Calculated properties

* cubic Cu [No. 225], Si solute substituting for Cu at the edge dislocation with Burgers vector 1/2⟨110⟩, Burgers vector 1/2⟨110⟩, line along ⟨112⟩, glide plane (111), one defect per 8.7 Å of line: r2SCAN on PBEsol geometries (remark: this method missed its lab check) binding energy to the dislocation (positive if they attract) 0.14 eV
* cubic Si [No. 227], substitutional Sn on the Si site at the interstitial-type Frank partial dislocation, Burgers vector 1/3⟨111⟩, line along ⟨110⟩, fault plane (111), core structure: 5/7 ring, with every atom fourfold, one defect per 15.4 Å of line: HSE06 on r2SCAN geometries (remark: the same calculation in r2SCAN missed its lab check) binding energy to the dislocation (positive if they attract, Fermi level 0.19 eV above the valence band) 0.69 eV, binding energy to the dislocation (positive if they attract, Fermi level 0.8 eV above the valence band) 0.69 eV
* cubic Ir [No. 225], fluorine interstitial at the 60-degree dislocation with a 1/2⟨110⟩ Burgers vector, Burgers vector 1/2⟨110⟩, line along ⟨110⟩, glide plane (111), one defect per 8.1 Å of line: RPBE on PBEsol geometries (remark: the same calculation in r2SCAN missed its lab check in other metals) binding energy to the dislocation (positive if they attract) 3.54 eV
* Ge [Fd-3m], interstitial O at the 30° Shockley partial, Burgers vector 1/6⟨112⟩, line along ⟨110⟩, glide plane (111), core structure: glide set, with its core atoms paired along the line, one defect per 16.1 Å of line: dielectric-dependent r2SCAN hybrid on r2SCAN geometries (remark: the same calculation in r2SCAN missed its lab check in Si; an electronic state is unsure) binding energy to the dislocation (positive if they attract, charge 0) 0.83 eV
* Mo [Im-3m], Mo vacancy at the ⟨100⟩ edge dislocation, Burgers vector ⟨100⟩, line along ⟨011⟩, glide plane (011), one defect per 8.9 Å of line: GGA-PBEsol (remark: the same calculation in r2SCAN missed its lab check in other metals) binding energy to the dislocation (positive if they attract) 2.52 eV
* hexagonal SiC [No. 186], hydrogen interstitial at the 30-degree Si-core basal-plane Shockley partial, 4H polytype, Burgers vector 1/3⟨1-100⟩, line along ⟨11-20⟩, glide plane (0001), core structure: glide set, with its core atoms paired along the line, one defect per 12.3 Å of line: r²SCAN (remark: this method missed its lab check in Si) binding energy to the dislocation (positive if they attract, Fermi level 0.44 eV above the valence band) 1.55 eV, binding energy to the dislocation (positive if they attract, Fermi level 2.44 eV above the valence band) 0.27 eV
* cubic Al [No. 225], Bi solute substituting for Al at the edge dislocation with Burgers vector 1/2⟨110⟩, Burgers vector 1/2⟨110⟩, line along ⟨112⟩, glide plane (111), one defect per 9.8 Å of line: GGA-PBEsol (remark: the same calculation in r2SCAN missed its lab check) binding energy to the dislocation (positive if they attract) 0.83 eV
* hexagonal Ru [No. 194], Ga substituting for Ru at an ⟨a⟩-type edge dislocation on the prismatic plane, Burgers vector 1/3⟨11-20⟩, line along [0001], glide plane (1-100), one defect per 8.5 Å of line: r2SCAN on PBEsol geometries (remark: this method missed its lab check in other metals) binding energy to the dislocation (positive if they attract) 1.11 eV
* cubic CdTe [No. 216], Te-site Sb at a perfect (undissociated) screw dislocation, Burgers vector 1/2⟨110⟩, line along ⟨110⟩, core structure: shuffle set, in the middle of a six-membered ring, one defect per 18.5 Å of line: HSE06 on r2SCAN geometries (remark: the same calculation in r2SCAN missed its lab check in Si; the core shifts or is rebuilt, so it depends on the defects' spacing) binding energy to the dislocation (positive if they attract, Fermi level at mid-gap, charge +1 at the core and -1 in the bulk) 0.62 eV, binding energy to the dislocation (positive if they attract, charge +1) 1.81 eV, binding energy to the dislocation (positive if they attract, charge -1) 0.11 eV
* cubic GaAs [No. 216], Cr substituting for Ga at the As core of a 30° Shockley partial, Burgers vector 1/6⟨112⟩, line along ⟨110⟩, glide plane (111), core structure: glide set, with its core atoms paired along the line, one defect per 16.0 Å of line: r²SCAN (remark: this method missed its lab check in Si; includes the potential of a charged line, which depends on the cell) binding energy to the dislocation (positive if they attract, Fermi level 0.1 eV above the valence band) 0.58 eV, binding energy to the dislocation (positive if they attract, Fermi level 0.65 eV above the valence band) 1.09 eV
* cubic W [No. 229], W-site Cu impurity at the mixed dislocation (b = 1/2⟨111⟩, character angle 71°), Burgers vector 1/2⟨111⟩, line along ⟨111⟩, glide plane (110), one defect per 8.2 Å of line: RPBE on PBEsol geometries (remark: the same calculation in r2SCAN missed its lab check) binding energy to the dislocation (positive if they attract) 1.16 eV
* hexagonal GaN [No. 186], As_N at an (a+c)-type threading mixed dislocation, Burgers vector 1/3⟨11-23⟩, line along [0001], glide plane (1-100), lowest core structure found, one defect per 10.4 Å of line: dielectric-dependent r2SCAN hybrid on r2SCAN geometries (remark: the same calculation in r2SCAN missed its lab check in Si; the core shifts or is rebuilt, so it depends on the defects' spacing; may not be converged with the cell's size) binding energy to the dislocation (positive if they attract, charge 0) 4.22 eV
* hexagonal Co [No. 194], substitutional Pd solute on the Co site at the core of a basal-slip ⟨a⟩ edge dislocation, Burgers vector 1/3⟨11-20⟩, line along ⟨1-100⟩, glide plane (0001), one defect per 8.7 Å of line: RPBE (remark: the same calculation in r2SCAN missed its lab check in other metals) binding energy to the dislocation (positive if they attract) 0.32 eV
* hexagonal Ti [No. 194], sulfur interstitial at an ⟨a⟩ edge dislocation with {10-10} glide plane, Burgers vector 1/3⟨11-20⟩, line along [0001], glide plane (1-100), one defect per 9.2 Å of line: RPBE on PBEsol geometries (remark: the same calculation in r2SCAN missed its lab check in other metals) binding energy to the dislocation (positive if they attract) 0.65 eV
* cubic Rh [No. 225], W_Rh at the 60° 1/2⟨110⟩ dislocation, Burgers vector 1/2⟨110⟩, line along ⟨110⟩, glide plane (111), one defect per 8.0 Å of line: GGA-PBEsol (remark: the same calculation in r2SCAN missed its lab check in other metals) binding energy to the dislocation (positive if they attract) 0.29 eV
* hexagonal AlN [No. 186], N monovacancy at a mixed-type threading dislocation (b = a + c), Burgers vector 1/3⟨11-23⟩, line along [0001], glide plane (1-100), lowest core structure found, one defect per 10.0 Å of line: r²SCAN (remark: this method missed its lab check in Si; may not be converged with the cell's size) binding energy to the dislocation (positive if they attract, charge +1) 2.70 eV, binding energy to the dislocation (positive if they attract, charge +3) 5.01 eV, binding energy to the dislocation (positive if they attract, charge +2) 3.82 eV, binding energy to the dislocation (positive if they attract, charge 0) 3.13 eV, binding energy to the dislocation (positive if they attract, charge -1) 4.62 eV, binding energy to the dislocation (positive if they attract, charge -2) 5.93 eV